Calculated properties

Crystal	Case	Method	Remark	Result
amorphous HfO2 network	one He atom	PBE0-D3(BJ) on r2SCAN+rVV10 geometries	not checked against measurements; a learned potential made the glass	solution energy at the lowest site (from the free gas, negative if bound, median over 5 cells) 0.21 eV
a-InGaZnO4 obtained at a quenching rate of 270 K ps⁻¹	O atom (bonded to 1 In and 2 Ga; 3.30 Å from the defect) at an O vacancy holding two H (charge +2; as one H on metal and a hydroxyl; the missing O was bonded to 2 In and 2 Ga; nearest metals Ga at 1.8 Å, In at 2.0 Å, Ga at 2.4 Å, In at 2.6 Å and In at 3.7 Å)	r2SCAN	such values missed their lab check; a learned potential made the glass	quadrupole coupling C_Q of ¹⁷O 5.66 MHz; field-gradient asymmetry η 0.20